First-principles data

one F atom replacing one O atom in a-InGaZnO4 at a reduced density of 5.24 g/cm³, at an O site originally bonded to Zn at 2.00 Å, In at 2.04 Å, In at 2.05 Å by HISS (remark: a learned potential made the glass; not checked against measurements; one site in one model) → E_CBM - E(1+/1-) -0.30 eV
Mo(110), with half a layer of O in threefold hollows (2×1), one impact of a neutral 25 eV Ar atom, incident along the normal, aimed at a point 0.1 Å from the highest Mo atom, on a line that passes 1.77 Å from O 1.1 Å above the top and 1.78 Å from O 1.1 Å above the top, slab at 0 K, depths below the host's highest atom, negative above it by r2SCAN molecular dynamics (remark: one trajectory, not a mean) → projectile depth at 41.1 fs -1.74 angstrom, projectile depth at 51.9 fs -2.21 angstrom, projectile depth at 62.2 fs -2.70 angstrom, projectile depth at 72.6 fs -3.19 angstrom, projectile depth at 93.2 fs -4.17 angstrom, projectile depth at 103.5 fs -4.67 angstrom
Ni (Fm-3m), solute element Ag at the (111)-oriented free surface, unreconstructed, with the A step (close-packed, with a square microfacet), on the vicinal (557) surface with terraces 12.0 Å wide, one Ag per 7.3 Å of step, relative to Ag in place of a top-layer Ni atom in the terrace's middle by DFT (PBEsol) (remark: not checked against measurements) → E_site (solute replacing Ni at the step edge) -0.36 eV, site energy for substitution of a top-layer Ni atom at the foot of the step 0.25 eV, site energy as a step-attached adatom (extra Ni atom referenced to the bulk) -0.34 eV, site energy as a terrace adatom (extra Ni atom referenced to the bulk) 0.29 eV
silicon-doped Hf0.5Zr0.5O2 in the polar Pca2_1 phase, Si on 3.12% of cation sites, stress-free, one quasi-random Zr16Hf15SiO64 cell, uniform polarization reversal with oxygen crossing the cation planes, through Pbcm by r2SCAN+rVV10 → volume per cation at the transition state 32.49 Å³, calculated bandgap energy (at the transition state) 4.52 eV